| compound | space group | system | functional | remark | defect formation energy [eV] |
|---|---|---|---|---|---|
| SnSi3 | R3m, rhombohedral | neutral Si-on-Sn antisite defect, silicon-rich, 28 atoms/cell | PET-MAD-S 1.6 (machine-learned potential) | - | 0.1 |
| Ge2STe | Cm, monoclinic | neutral Te-on-S antisite defect (site 1 of 2), 32-atom cell, chemical potentials of the pure elements | GGA-PBEsol | - | 0.6 |
| LaYAl2O6 | Imm2, orthorhombic | neutral Y-on-La antisite defect, 60-atom cell, chemical potentials of the pure elements | r²SCAN | - | -0.1 |
| TiCoNiSi6 | P3m1, trigonal | neutral Ti vacancy defect, 36-atom cell, chemical potentials of the pure elements | LDA | doubtful: it includes the strain energy of another functional's geometry | 3.2 |
| Y3InN4 | Pmmm | neutral Cu interstitial, 32-atom cell, from the pure elements | GGA-PBEsol | - | 3.8 |
| InGaAlSb3 | Imm2 | neutral In interstitial, 30-atom cell, from the pure elements | GGA-PBE | doubtful: it includes the strain energy of another functional's geometry | 1.9 |
| ZnCr2O4 | I41/amd, tetragonal | neutral Cr vacancy defect, 28-atom cell, chemical potentials of the pure elements | GGA-PBE | - | 4.1 |
| SiGe | Cm | neutral Si vacancy (next to 2 Ge and 2 Si), 30-atom cell, Ge-rich | GGA-PBEsol | - | 3.1 |
| PdSeS | P21/c, monoclinic | neutral S vacancy defect, 24-atom cell, chemical potentials of the pure elements | r²SCAN+rVV10 | doubtful: it includes the strain energy of another functional's geometry | 2.3 |
| Mo2GaC MAX phase | P63/mmc, hexagonal | neutral O interstitial defect, 32-atom cell, chemical potentials of the pure elements | r²SCAN | doubtful: it includes the strain energy of another functional's geometry | -0.5 |
| SnSi4C5 | Cm, monoclinic | neutral C vacancy defect (site 3 of 5), 30-atom cell, chemical potentials of the pure elements | r²SCAN | doubtful: it includes the strain energy of another functional's geometry | 5.1 |
| W2S3Te | P3m1 | neutral Te interstitial, 24-atom cell, from the pure elements | GGA-PBE | doubtful: it includes the strain energy of another functional's geometry | 6.2 |
| Ag6AlSn | Pmm2 | neutral Sn vacancy, 32-atom cell, from the pure elements | MACE-MPA-0 (machine-learned potential) | - | 0.9 |
| MoSSe | P3m1, trigonal | neutral Se vacancy defect (site 4 of 4), 36-atom cell, chemical potentials of the pure elements | PBE+D3(BJ) | - | 2.8 |
| Sc2Ge2Te5 | P-3m1, trigonal | neutral Sc vacancy defect, 36-atom cell, chemical potentials of the pure elements | LDA | doubtful: it includes the strain energy of another functional's geometry | 4.5 |
| SnMgO2 | P21/m, monoclinic | neutral Sn self-interstitial, 32-atom cell, chemical potentials of the pure elements | SevenNet-l3i5+D3(BJ) (machine-learned potential) | - | 1.5 |
| TaWS2Se2 | P3m1 | neutral S interstitial, 24-atom cell, from the pure elements | MACE-MPA-0 (machine-learned potential) | doubtful: it includes the strain energy of another functional's geometry | 2.3 |
| Al4SiO8 | C2/m, monoclinic | neutral O vacancy defect (next to 4 Al), 26-atom cell, chemical potentials of the pure elements | GGA-PBEsol | doubtful: it includes the strain energy of another functional's geometry | 6.7 |
| manganite (HMnO2) | - | neutral O vacancy defect (4-fold site), 32-atom cell, chemical potentials of the pure elements | GGA-PBEsol | - | 4.0 |
| graphite (C) | P63/mmc | neutral C vacancy (site 1 of 2), 36-atom cell, from the pure elements | PET-OMat-S (machine-learned potential) | doubtful: it includes the strain energy of another functional's geometry | 7.4 |
| HfZr3O8 | Amm2, orthorhombic | neutral O vacancy defect (site 1 of 6), 24-atom cell, chemical potentials of the pure elements | SevenNet-0 (machine-learned potential) | - | 6.3 |
| GaInAsSb | P3m1, trigonal | neutral Ga vacancy defect (next to 4 As), 36-atom cell, chemical potentials of the pure elements | r²SCAN+rVV10 | doubtful: it includes the strain energy of another functional's geometry | 3.3 |
| InGa2As3 | Cm, monoclinic | neutral Ga vacancy defect, 30-atom cell, chemical potentials of the pure elements | PET-MAD-S 1.6 (machine-learned potential) | - | 3.7 |
| HfSnS4 | P-3m1, trigonal | neutral S-on-Hf antisite defect, 24-atom cell, chemical potentials of the pure elements | GGA-PBEsol | doubtful: it includes the strain energy of another functional's geometry | 6.3 |
| Ge2Si5C | I-4, tetragonal | neutral Ge-on-C antisite defect, 32-atom cell, chemical potentials of the pure elements | PET-OMAD-S (machine-learned potential) | - | 0.5 |
| ScGaAl2O6 | R3, rhombohedral | neutral Al-on-Ga antisite defect, 40-atom cell, chemical potentials of the pure elements | rSCAN | doubtful: it includes the strain energy of another functional's geometry | -3.0 |
| InAlBN3 | Cm | neutral B-on-Al antisite (site 2 of 2), 36-atom cell, from the pure elements | r²SCAN | doubtful: it includes the strain energy of another functional's geometry | 1.5 |
| antifluorite Na2S | Fm-3m, cubic | neutral S self-interstitial, sulfur-rich, 48 atoms/cell | MS2 | doubtful: it includes the strain energy of another functional's geometry | 0.5 |
| LaRhGe3 | Fmm2, orthorhombic | neutral Ge vacancy defect (5-fold site), biaxially strained by +1.2% in the (110) plane (ordered-cell indices), supercell of 25 atoms, chemical potentials of the pure elements | r²SCAN | doubtful: it includes the strain energy of another functional's geometry | 1.6 |
| anti-PbCl2-type Rb2S | - | neutral S vacancy defect, sulfur-rich, 24 atoms/cell | LDA | doubtful: it includes the strain energy of another functional's geometry | 4.0 |
| löllingite (FeAs2) | - | neutral Fe vacancy defect, arsenic-rich, 24 atoms/cell | LDA | doubtful: it includes the strain energy of another functional's geometry | 1.4 |
| In3PAs2 | P3m1, trigonal | neutral As vacancy defect (site 2 of 2), 24-atom cell, chemical potentials of the pure elements | SevenNet-l3i5 (machine-learned potential) | - | 2.1 |